First-principles data

Cd5Zn3S4Se4 (space group Cm, no. 8) by MACE-MPA-0 (machine-learned potential) → bulk modulus B 48 GPa
ordered Mg0.5Cd0.5Te (space group R3m, no. 160), biaxially strained by -2% in the (0001) plane ({111} in cubic notation) by DFT-PBEsol → a-axis lattice constant 4.487 Å, c-axis length 22.76 Å